First-principles data

[HSE06 hybrid DFT] monoclinic SnPb2MgS4 [C2/m, No. 12]: mean distance from S to its 6 nearest neighbours = 2.885 Å